A (111) slab of cubic Zn<sub>2</sub>PtHf (space group No. 225) was studied in DFT-r2SCAN (remark: perhaps lowered by a distortion), where its γ<sub>surf</sub> equals 1.4 J m-2.
Within DFT-r2SCAN, a (20-21) slab of hexagonal Ti<sub>3</sub>GeN<sub>2</sub> (space group No. 194) is found to have a γ<sub>surf</sub> of 1.7 J m-2.
Pt7HoGe2(116) surface (space group I4/mmm, no. 139) was studied in DFT-r2SCAN, where its γ<sub>surf</sub> equals 1.5 J m-2.
Within r2SCAN+rVV10, a (10-11) slab of rhombohedral PbFrF<sub>3</sub> (space group No. 160) is found to have a γ<sub>surf</sub> of 0.2 J m-2.
Within DFT-r2SCAN, the (103) surface of HgGaAlGeAs4 (space group P-421m) is found to have a γ<sub>surf</sub> of 0.7 J m-2.
A (100) slab of monoclinic SrGe<sub>7</sub>N<sub>10</sub> (space group No. 7) was studied in DFT-r2SCAN (remark: may be polar), where its γ<sub>surf</sub> equals 1.7 J m-2.
A (01-18) slab of rhombohedral Hf<sub>2</sub>B<sub>2</sub>N (space group No. 166) was studied in DFT-PBEsol, where its γ<sub>surf</sub> equals 2.7 J m-2.
A (331) slab of cubic Gd<sub>2</sub>Te<sub>2</sub>O<sub>7</sub> (space group No. 227) was studied in DFT-r2SCAN (remark: perhaps lowered by a distortion), where its γ<sub>surf</sub> equals 0.1 J m-2.
Within r2SCAN+rVV10, the (10-17) surface of Y2AsTe (space group R-3m) is found to have a γ<sub>surf</sub> of 1.0 J m-2.
Within DFT-r2SCAN, a (100) slab of monoclinic Ge<sub>7</sub>Se (space group No. 10) is found to have a γ<sub>surf</sub> of 0.9 J m-2.
A (010) slab of monoclinic Pd<sub>3</sub>Ca<sub>6</sub>BaO<sub>12</sub> (space group No. 5) was studied in DFT-r2SCAN, where its γ<sub>surf</sub> equals 1.1 J m-2.
Within DFT-r2SCAN, a (010) slab of orthorhombic Sc<sub>2</sub>GeS<sub>5</sub> (space group No. 44) is found to have a γ<sub>surf</sub> of 0.2 J m-2.
A (201) slab of orthorhombic MnNi<sub>3</sub>O<sub>4</sub> (space group No. 65) was studied in r2SCAN+U, where its γ<sub>surf</sub> equals 1.0 J m-2.
Within DFT-r2SCAN, a (103) slab of tetragonal Tc<sub>5</sub>Si<sub>3</sub> (space group No. 123) is found to have a γ<sub>surf</sub> of 2.4 J m-2.
Within r2SCAN+rVV10, a (11-2) slab of monoclinic HgAg<sub>2</sub>GeTe<sub>3</sub>S (space group No. 8) is found to have a γ<sub>surf</sub> of 0.4 J m-2.
A (010) slab of orthorhombic Ga<sub>2</sub>CaO<sub>4</sub> (space group No. 33) was studied in DFT-r2SCAN, where its γ<sub>surf</sub> equals 1.1 J m-2.
The (10-2) surface of Pt5Si3 (space group C2/m) was studied in DFT-r2SCAN, where its γ<sub>surf</sub> equals 1.3 J m-2.
Within r2SCAN+rVV10, the (011) surface of Sr2MgBi2 (space group Cmc21) is found to have a γ<sub>surf</sub> of 0.7 J m-2.
The (01-12) surface of In2Al3BiSb4 (space group R3m) was studied in r2SCAN+rVV10 (remark: may be polar), where its γ<sub>surf</sub> equals 0.7 J m-2.
The (10-12) surface of NiAs-type BaO (space group P63/mmc) was studied in DFT-r2SCAN (remark: perhaps lowered by a distortion), where its γ<sub>surf</sub> equals 0.6 J m-2.
A (110) slab of tetragonal Zn<sub>5</sub>CuPd<sub>3</sub> (space group No. 107) was studied in DFT-r2SCAN, where its γ<sub>surf</sub> equals 1.2 J m-2.
Within DFT-r2SCAN, a (110) slab of monoclinic Hf<sub>8</sub>C<sub>3</sub>N<sub>2</sub> (space group No. 12) is found to have a γ<sub>surf</sub> of 2.4 J m-2.
Within r2SCAN+rVV10, the (111) surface of Rb2LiSbF6 (space group Fm-3m) is found to have a γ<sub>surf</sub> of 0.3 J m-2.
Within r2SCAN+rVV10, a (112) slab of triclinic BF<sub>12</sub>C<sub>2</sub>ClO<sub>2</sub> (space group No. 1) is found to have a γ<sub>surf</sub> of 0.1 J m-2.
Within r2SCAN+U, a (101) slab of orthorhombic ZrNi<sub>3</sub>Y<sub>4</sub>O<sub>14</sub> (space group No. 53) (non-spin-polarized) (remark: may be polar) is found to have a γ<sub>surf</sub> of 1.4 J m-2.
A (151) slab of orthorhombic Cr<sub>5</sub>C<sub>4</sub>N (space group No. 38) (non-spin-polarized) was studied in DFT-PBEsol, where its γ<sub>surf</sub> equals 3.8 J m-2.
Within r2SCAN+U, a (211) slab of tetragonal NiZn<sub>2</sub>O<sub>4</sub> (space group No. 91) (non-spin-polarized) (remark: may be polar) is found to have a γ<sub>surf</sub> of 1.6 J m-2.
The (10-2) surface of SiP4SeCl2 (space group P21/c) was studied in r2SCAN+rVV10, where its γ<sub>surf</sub> equals 0.3 J m-2.
Within DFT-r2SCAN, a (11-21) slab of hexagonal Ti<sub>2</sub>ScB<sub>6</sub> (space group No. 191) is found to have a γ<sub>surf</sub> of 3.0 J m-2.
A (101) slab of monoclinic V<sub>4</sub>CdO<sub>11</sub> (space group No. 12) was studied in DFT-r2SCAN, where its γ<sub>surf</sub> equals 0.3 J m-2.
Within DFT-r2SCAN, the (101) surface of scheelite-type CaMoO4 (space group I41/a) is found to have a γ<sub>surf</sub> of 0.7 J m-2.
Within r2SCAN+rVV10, a (20-21) slab of trigonal Ta<sub>2</sub>Ti (space group No. 164) is found to have a γ<sub>surf</sub> of 2.6 J m-2.